DFT results

TiPtO₄ (space group I4₁md) by PBEsol -> lowest optical phonon frequency at Γ (imaginary shown as negative) 101.4 cm⁻¹
Zr₂Co₂Sn (space group Cmmm) by PBEsol -> density of states within about 0.2 eV of the Fermi energy 0.910 states/eV per atom, polycrystalline shear modulus in the Voigt-Reuss-Hill approximation 50.38 GPa, aggregate Young's modulus Y (VRH) 134.2 GPa, ν (Hill average) 0.332, polycrystalline longitudinal elastic wave velocity v_l 4.943 km/s, v_t (polycrystal) 2.482 km/s
LaTi2Si2C (space group P4/mmm) by r2SCAN -> B_0 135 GPa
Cs₄TeSe (space group P4/mmm) by HSE06 -> lowest optical phonon frequency at Γ (imaginary shown as negative) 34.11 cm⁻¹
AuGaTe₂ (space group I-42d) by PBEsol -> lowest optical phonon frequency at Γ (imaginary shown as negative) 24.32 cm⁻¹
TaRuIrAl (space group Pmmm), on the lattice of TaRuIrCo by WC -> density of states within about 0.2 eV of the Fermi energy 0.756 states/eV per atom, average electron speed at the Fermi level 4.119 10⁵ m/s
ScAl₄Sb₅ (space group I-4) by PET-OMat-S (machine-learned potential) -> formation energy -0.17 eV per atom
MgCd4S5 (space group I-4) by PBEsol -> reciprocal of the direction-averaged inverse hole effective mass 0.369 m_e, polycrystalline shear modulus in the Voigt-Reuss-Hill approximation 17.62 GPa, aggregate Young's modulus Y (VRH) 48.18 GPa, c11 79.34 GPa, c12 48.06 GPa, c13 53.98 GPa